compound & functional & remark & total-energy difference E − E_Ibam [meV per atom] \\
\hline
zinc metasilicate ilmenite & AM05 & doubtful: it includes the strain energy of another functional's geometry & 62.47 \\